DFT results

According to rev-vdW-DF2//r²SCAN+rVV10, bis(cyclopentadienyl)cobalt adsorbed on a full inhibitor layer of (dimethylamino)trimethylsilane (bound by SiMe3(NMe2) → SiC5H14N* + ½ H2; 2.0 per nm²) on bare Co(0001) (1.47 nm² cell) (remark: not checked against measurements; its electronic state is in doubt) has a molecular adsorption energy (negative if bound) of -0.64 eV.